First-principles data

formula & space group & case & theory & remark & result \\
\hline
Co(CH$_2$CHCH$_2$)(CO)$_3$(ads) → Co(CH$_2$CHCH$_2$)(CO)$_2$(ads) + CO(ads) on CoSi$_2$(111) (Si termination, Co precoverage 6.1 nm⁻²) & - & 1.49 nm² cell & rev-vdW-DF2 & this method missed its lab check on clean surfaces' barriers; a bond is so stretched that an adsorbate may be little more than its pieces; the barrier may be far too high, as the path may not begin at the reactant's lowest pose & activation energy from the adsorbed reactant 0.52 eV \\
monoclinic zirconia & P2$_1$/c & Cl$_{\mathrm{O}}$–F$_{\mathrm{i}}$ pair, in its lowest form at each charge & hybrid DFT (HSE06) & not checked against measurements & lowest principal elastic dipole moment at charge 0 (positive sign: defect expands the lattice) 4.0 eV; intermediate principal elastic dipole component, charge 0 (sign convention: positive = expansive) 11.7 eV; maximum eigenvalue of the elastic dipole tensor P$_{ij}$ for q = 0 (positive = expansive) 18.8 eV \\
amorphous SiO2 on β-Ga2O3(001) & - & O atom (bonded to 1 Si at 1.64 Å and 2 Ga at 1.94 to 1.96 Å; 0.6 Å into the β-Ga2O3 from the interface) in a stack & hybrid DFT (HSE06) & one small model of the interface & net charge on O from ground-state IAO population analysis -0.82 e \\
orthorhombic yttrium fluoride & Pnma & Br$_{\mathrm{F}}$, on the 4c site with 3 Y + 8 F neighbours at a mean 2.63 Å & hybrid DFT (HSE06) & - & Br–Y nearest-neighbour bond length for charge -4 2.69 Å; Δr(Br) from the lattice site, q = -4 0.36 Å \\
platinum dialuminide (PtAl$_2$) & Fm-3m & Rh diffusion via vacancies, on Al's site, paired with a vacancy of Al & PBEsol on r2SCAN geometries & not checked against measurements & solute–vacancy binding energy (positive = attractive) 0.96 eV \\
surface reaction O$_3$(ads) → O$_2$(ads) + O(ads) on Cp-covered Ru(10-15) (1.8 Cp nm⁻²) & - & 1.69 nm² cell & RPBE//rev-vdW-DF2 & the layer rearranges into a higher form than its reference, and a lower one may exist; no saddle, as the path falls straight to the products; a reactant or product has no intact minimum & barrier along the proposed path, relative to the gas-phase reactant -3.35 eV \\
TaN & P-6m2 & Ga migration by the vacancy mechanism, on N's site, paired with a vacancy of N & DFT (r2SCAN) & not checked against measurements; may not be converged with the cell's size & solute–vacancy binding energy (positive = attractive) 0.88 eV \\
zinc-blende gallium arsenide & - & Mn$_{\mathrm{i}}$, charge +2, 5 unpaired electrons & hybrid DFT (HSE06) & - & direction-independent on-site spring constant k of manganese 6.8 eV/Å² \\
gaseous CuCp(py) & - & name: (cyclopentadienyl)(pyridine)copper & G0W0@ωB97X-D3(BJ)//ωB97X-D3(BJ) & not checked against measurements & ionization energy of occupied level 25, counted from the highest, degenerate levels grouped 30.0 eV \\
the aqueous equilibrium [Sn(C2H3O2)(OH)3(H2O)2] ⇌ [Sn(C2H3O2)(OH)4(H2O)]⁻ + H⁺ & - & ligand, in any protonation state: acetate & ωB97M-V/SMD//B3LYP-D4 with no outer waters and a literature proton hydration energy & this method missed its lab check; the method's mean absolute error on like measurements is 4.1 log units & pKa value at 25 °C 2.1; standard reaction free energy ΔG° at 25 °C 12.1 kJ mol⁻¹ \\
Zn$_4$SeS$_3$ & P-43m & Sn$_{\mathrm{Zn}}$, an ordered alloy & hybrid DFT (HSE06) & a charge may not be stable & ZPL energy for hole capture by the 0 charge state 1.55 eV; lattice reorganization energy λ (h⁺ capture, initial q = 0) 0.63 eV; average phonon energy for hole capture in charge state 0 28 meV; Huang–Rhys factor (lower bound) for hole capture in the 0 charge state 22.8; classical barrier for nonradiative hole capture in charge state 0 0.33 eV; luminescence band maximum for radiative capture of a hole by the defect with charge 0 0.92 eV \\
freestanding ZrO$_2$ membrane with (001) faces and 6 cation layers, derived from the polar oIII polymorph (Pca2_1) & - & polar axis c, 1×2 cell, with 2 × (OH⁻ added on the positive face and H⁺ added on the negative face), doped with 1 Ce for Zr per 53 Å² cell, dopants in the middle layers & r2SCAN+rVV10 & not checked against measurements; sensitive to the arrangement of H; its sign can depend on which middle layer the dopants took & vacuum-level step change ΔΔE_vac (doped minus undoped, positive minus negative side of the polarisation) 0.22 eV \\
monoclinic (P21/c) HfO2 with Ba on 6.25% of the cation sites and Nb on 12.5% of the cation sites & - & stress-free, one quasi-random Hf26Nb4Ba2O64 cell & hybrid DFT (HSE06) & not checked against measurements & average ion-clamped dielectric constant ε$_∞$ 4.37 \\
amorphous In-Ga-Zn oxide (In:Ga:Zn = 1:1:4) & - & O atom (bonded to 1 In, 1 Ga and 2 Zn at 1.88 to 2.35 Å), defect-free, quenched sample 6 & r2SCAN with semicore states & such values missed their lab check; a learned potential made the glass; the sign means little, as η is near 1 & ¹⁷O C_Q 3.01 MHz \\
zinc-blende gallium phosphide & - & Cu$_{\mathrm{Ga}}$, charge 0, spin 1, about C3v symmetry, nucleus: Ga with 4 P at 2.34 to 2.37 Å, 3.8 Å from the atom with the most spin, mean of 3 alike & PBEsol on HSE06 geometries & sensitive to the k-mesh & spin density integrated over the atom's Voronoi cell 0.011 electrons \\
wurtzite aluminum nitride & P6$_3$mc & Ni$_{\mathrm{i}}$, in the growth that favours it most, with chemical potentials relative to the elements of 0 eV for Ni & r2SCAN with HSE06 band edges & a lower state may be missing; not checked against measurements & ΔE$_f$(q = -2) with the Fermi energy at the VBM 16.44 eV \\
H-covered (000-1) surface of InN & - & reaction SiH4(g) + H* → SiH3* + H2(g) (exchange with a surface group; the molecule's H atom bonds to the surface group's H atom, and the rest of the molecule stays on the surface) at a surface N atom, H on three top atoms in four, 1.30 nm² cell & rev-vdW-DF2//r2SCAN+rVV10 & not checked against measurements & energy barrier measured from the adsorbed state 0.68 eV; apparent activation energy (TS relative to the separated reactants) 0.27 eV; E$_a$,rev (from adsorbed products) 0.71 eV; energetic span of the reaction path, desorption included (largest rise from any state to a later one) 0.68 eV \\
pristine (001) facet of m-HfO$_2$ & - & F atom (bonded to N; one of 2 alike) of intact adsorbed NF3, coverage 0.95 per nm² & PBEsol ΔSCF on r2SCAN+rVV10 geometries & its lab check passed, but had no case like this; the surface is metastable, as it has a lower form; at best metastable, as a reacted form is lower; less sure, as electrons probably drifted into a level that the hole pulls down & F 1s core-level binding energy (CLBE, from the surface's pre-adsorption vacuum level, aligned to one measured peak) 694.34 eV \\
Ni(tmeda)Cl$_2$* + AlI$_3$* → Ni(tmeda)Cl* + AlClI$_3$* on Ni$_2$Al$_3$(10-11) (Al-terminated) & - & tmeda: tetramethylethylenediamine & rev-vdW-DF2 & this method puts whole depositions too far uphill; an adsorbate has partly split & surface reaction energy ΔE, each adsorbate in its own cell -0.08 eV \\
amorphous mixed oxide of indium, gallium and zinc in the atomic proportions 4:1:1 & - & In atom (bonded to 5 O; 3.61 Å from the defect) at an O vacancy (charge +2; the missing O was bonded to 4 In; nearest metals In at 2.0 Å, In at 2.6 Å, In at 2.6 Å, In at 2.7 Å and In at 3.6 Å) & LAK on r2SCAN geometries & such values missed their lab check, which had only other elements; a learned potential made the glass; includes a lasting rearrangement of the glass; the sign means little, as η is near 1 & ¹¹⁵In quadrupolar coupling constant C_Q 76 MHz \\
gaseous InH2(hmds) & - & name: (bis(trimethylsilyl)amido)dihydridoindium & binary-encounter-Bethe (BEB) theory on G0W0 levels//ωB97X-D3(BJ) & not checked against measurements & total electron ionization cross section at 70 eV 33.7 Å²; total electron ionization cross section at 100 eV 32.3 Å²; total electron ionization cross section at 200 eV 25.3 Å²; total electron ionization cross section at 500 eV 14.7 Å²; total electron ionization cross section at 1000 eV 8.91 Å² \\
CuAu-I ordered InGaAs2 & P-4m2 & S on As's site next to Zn on Ga's site, In and Ga in alternate (001) planes (the real alloy is mostly random), charge 0, atom: S with 1 Ga at 2.45 Å, 1 Zn at 2.58 Å and 2 In at 2.62 Å, part of the defect & HSE06 ΔSCF on r2SCAN geometries & such values missed their lab check, which had only other elements; one k-point can split like atoms by about 0.3 eV & S 2p binding energy minus that of sulfur substituting for arsenic in charge state +1 -0.37 eV \\
C on B's site beside P on N's site in free-standing monolayer h-BN & - & - & hybrid DFT (HSE06) & a charge is only barely stable; such values missed their lab check & trap level E$_t$ − E$_v$ (0/−) 5.56 eV; vacuum-aligned ε(0/-1) -1.01 eV \\
α-alumina & R-3c & C$_{\mathrm{O}}$–C$_{\mathrm{O}}$ pair, charge +1, spin 1/2, about C1 symmetry & DD-PBE0 on HSE06 geometries & - & integrated spin density summed over all Al sites 0.25 electrons; integrated spin density summed over all C sites 0.62 electrons; integrated spin density summed over all O sites 0.13 electrons \\
amorphous mixed oxide of indium, gallium and zinc in the atomic proportions 3:1:1 & - & O atom (bonded to 1 In, 1 Ga and 1 Zn at 1.84 to 2.12 Å), defect-free, quenched sample 8 & LAK on r2SCAN geometries & such values missed their lab check; a learned potential made the glass & ¹⁷O C_Q -3.07 MHz \\
gaseous InCl2(iPr-amd)⁺ & - & doublet, cation of: dichloro(N,N'-diisopropylacetamidinato)indium & ωB97X-D3(BJ) & - & distance between the central In atom and a coordinating Cl atom 2.272 Å; distance between the central In atom and a coordinating N atom 2.255 Å; ∠Cl–In–Cl 134 degrees; minimum bond angle θ(Cl–In–N) 109 degrees; largest chlorine–indium–nitrogen bond angle 111 degrees; ∠N–In–N 58 degrees \\
H-terminated Ge(100)-(2×1) (one H per dimer atom) & - & band of the N-C stretch of CH3 bonded to N (mixed with the N-C stretch of CH2 bonded to C and N; C-C stretch of CH3 bonded to C; the higher in wavenumber of 2 such; 2 modes per cell) at the reacting site after the step Ge-H* + Hf(NEtMe)4 → Ge-Hf(NEtMe)3* + HNEtMe, 1.3 nm² cell & DFT (PBEsol) & the product may have lower forms & ω$_{harm}$ (intensity-weighted mean) 1138 cm-1 \\
Si–Si bond-breaking reaction in H2O solution between the NH$_2$O⁻ anion and an edge SiH(OH)-Si unit of the H-saturated Si10 cage representing a silicon (100) facet & - & 3 further explicit waters, etchant at 1 mol/L, associative path & ωB97M-V/SMD//B3LYP-D4 & this method missed its lab check & Gibbs energy of activation at 25 °C taken as the largest increase from the reactants or any preceding minimum 42.7 kJ mol⁻¹; common logarithm of the transition-state theory (TST) rate per bond per second in 1 molar etchant at 25 °C 5.3; log k$_2$ (Eyring, per bond, k$_2$ in M⁻¹ s⁻¹, 25 °C, infinite dilution) 9.5 \\
gas-phase dissociative ionization e⁻ + MnCp(CO)2(OH2) → MnCp(CO)(OH2) + CO⁺ + 2 e⁻ & - & - & B2GP-PLYP-D3(BJ)//ωB97X-D3(BJ) & not checked against measurements; the double hybrid and the other functionals disagree; a ground state's spin is unsure; spin-contaminated & thermochemical reaction threshold ΔE(0 K) 16.61 eV \\
vacancy-compensated Sr-doped Pca2₁ Hf$_{0.25}$Zr$_{0.75}$O$_2$, Sr on 3.12% of cation sites and vacancies on 1.56% of O sites & - & stress-free, one quasi-random Zr24Hf7SrO63 cell, uniform polarization reversal with the polar and spacer layers swapping roles & r2SCAN+rVV10 & - & transition-state volume per cation 34.08 Å3; calculated E$_g$ (at the transition state) 4.19 eV \\
bimolecular gas-phase exchange InCl$_3$ + SiH$_2$I$_2$ → InCl$_2$I + SiH$_2$ClI & - & - & PBE0-D3(BJ)//ωB97X-D3(BJ) & not checked against measurements & ΔH‡ (298 K, singlet path, vs. separated reactants) 13.4 kJ mol⁻¹ \\
amorphous indium gallium oxide with an atomic In:Ga ratio of 1:2 & - & Ga atom (bonded to 4 O; 3.84 Å from the defect) at an O vacancy (charge 0; the missing O was bonded to 3 Ga; nearest metals Ga at 1.6 Å, Ga at 1.7 Å, Ga at 2.3 Å, Ga at 2.9 Å and Ga at 3.1 Å) & HSE06 on r2SCAN geometries & such values missed their lab check; a learned potential made the glass & ⁷¹Ga quadrupole coupling constant (C_Q) 11.8 MHz \\